Formula, Symmetry, Case, Theory, Remark, Result
quartz (SiO2), P3221, "Os atom occupying a Si lattice site, charge +2, spin 1, about C2 symmetry", DD-PBE0 on HSE06 geometries, the ground state is unsure, net spin on all the O atoms 0.82 electrons; net spin on all the Os atoms 1.16 electrons; net spin on all the Si atoms 0.02 electrons
amorphous oxide with a metal composition of In:Ga:Zn = 3:2:1, -, "In atom (with a share of the trapped electrons; neighbours O at 2.19, 2.25, 2.27 and 2.27 Å; nearest metal In at 2.98 Å; 2.76 Å from the defect) at interstitial H (charge -1; as a hydroxyl; nearest metals Ga at 2.5 Å, Ga at 2.6 Å, Ga at 2.6 Å, In at 2.8 Å and In at 2.8 Å)", LAK on r2SCAN geometries, "such values missed their lab check, which had only other elements; a learned potential made the glass; it may ionize in a larger cell; metals trap two of the electrons, and in HSE06 such forms are almost never as stable as charge +1; includes a lasting rearrangement of the glass; the sign means little, as η is near 1", quadrupole coupling C_Q of ¹¹⁵In 140 MHz; field-gradient asymmetry η 0.98
c-BN, -, "Ni atom occupying a B lattice site, net spin 2 μB at charge +1 and 3 μB at charge 0", DD-r2SCAN, such values missed their lab check, emission width at 0 K (electron capture at charge +1) 0.50 eV
[Mo(H2O)6]^3+ + C2O4^2- = [Mo(C2O4)(H2O)4]^+ + 2 H2O (aqueous), -, "ligand, in any protonation state: oxalate", PBE0-D3(BJ)/SMD//B3LYP-D4 with 12 explicit outer waters, the same calculation in ωB97M-V/SMD missed its lab check; the method's mean absolute error on like measurements is 3.3 log units, log10 of the binding constant at 25 °C 12.9
"*HCHO → *HCO + *H on PF3*-precovered Ir(111), 2.9 PF3* nm⁻²", -, 1.03 nm² cell, r2SCAN+rVV10//rev-vdW-DF2, the same calculation in rev-vdW-DF2 missed its lab check on clean surfaces' barriers; the saddle is mainly another motion than the bond's breaking; the clean surface's value is doubtful, "energy of the transition state less that on the clean surface, both relative to the gas -0.03 eV"
zinc blende ZnS with Mg on 8.33% of the cation sites, -, "stress-free, one quasi-random Zn44Mg4S48 cell", r2SCAN+rVV10, -, mean Bader charge of Zn 0.97 e; mean Bader charge of Mg 1.67 e; mean Bader charge of S -1.02 e
"orthorhombic Hf0.5Zr0.5O2 film between (001)-oriented tungsten electrodes, with 6.0 extra oxygen atoms per square nanometer", -, Zr atom (bonded to 7 O at 2.06 to 2.28 Å; bonded to the added O; 2.7 Å into the orthorhombic Hf0.5Zr0.5O2 from the electrode's outer plane that the polarization points towards) at interstitial O (1.9 Å into the orthorhombic Hf0.5Zr0.5O2 from the electrode's outer plane that the polarization points towards) in a stack, LAK ΔSCF on r2SCAN geometries, "atoms' shifts narrowly missed their lab check; one small model of the interface; the stack has a lower, rebuilt form; includes a wider rearrangement of the stack; without the defect, a final state screened by an electron from the metal, up to 1 eV under the poorly screened one; a final state screened by an electron from the metal, up to 1 eV under the poorly screened one", core-level Zr 3d binding-energy shift (relative to the same atom without the defect) -0.04 eV
"Si(100)-(2×1), with one Cl on each dimer atom", -, "etch step (*Si)2(*SiCl)Si• + PF5(g) → (*Si)2(*SiCl)SiF + PF4(g) (the dangling bond taking F from PF5), 1.18 nm² cell", transition-state theory on r2SCAN+rVV10, this method missed its lab check on barriers; semilocal DFT tends to lower or remove radicals' barriers, "log10 of the rate of crossing the barrier in s⁻¹ (from the gas at 1 Torr, per free site, 25 °C) -8.2; log10 of the rate of crossing the barrier in s⁻¹ (from the gas at 1 Torr, per free site, 250 °C) -3.4; log10 of the rate of crossing the barrier in s⁻¹ (from the gas at 1 Torr, per free site, 600 °C) -0.6; log10 of the rate constant of crossing the barrier in s⁻¹ (from the adsorbed state, 25 °C) -0.8; log10 of the rate constant of crossing the barrier in s⁻¹ (from the adsorbed state, 250 °C) 5.2"
OsAl, Pm-3m, "free-standing 0.81 nm diameter [111] nanowire, 20 atoms per repeat, as Al10Os10, 300 K, current along the wire", r²SCAN, "not checked against measurements; partly reconstructed from the ideal cut; magnetic here, unlike the bulk, perhaps spuriously; functionals differ widely on its moments; another spin state competes; another spin state is nearly tied, and may conduct very differently", ballistic conductance 4.39 G₀; ballistic conductance per cross-sectional area 0.655 ×10¹⁵ S/m²; ratio to the bulk's ballistic conductance per area 0.475; ratio to the bulk's conductivity (at the same constant relaxation time) 0.233; share of the ballistic conductance in the majority spin channel 46 %
transition state of the gas-phase ligand exchange SiH2(OCH3)2 + SiH4 → SiH3OCH3 + SiH3OCH3, -, singlet path, ωB97X-D3(BJ), -, magnitude of the imaginary frequency 211 cm-1; Si-Si distance (additional bond between the two reactants) 2.83 Å; Si-Si Mayer bond order (additional bond between the two reactants) 0.17; total Hirshfeld charge on the first reactant's atoms 0.09 e
"fluorinated bixbyite In2O3(111), with 3.4 F per nm²", -, "ligand transfer F* + SiCl3(CH3) → Cl* + SiFCl2(CH3), which hands Cl to a top In atom (originally bonded to 3 O and 3 F), 1.78 nm² cell", r2SCAN+rVV10, not checked against measurements; the reagent may bind far more strongly at the surface's O, adsorption energy before reaction (negative if bound) -0.51 eV
SiH3N(CH3)2* dissociation to SiH2N(CH3)2* and H* on the Ni/Si-terminated NiSi(111) surface at a preadsorbed N(CH3)2 coverage of 3.5 nm⁻², -, 1.16 nm² cell, rev-vdW-DF2, "this method missed its lab check on clean surfaces' barriers; the barrier may be far too high, as the path may not begin at the reactant's lowest pose; getting through the layer probably has a higher barrier", energy of the transition state relative to the gas-phase reactant 0.10 eV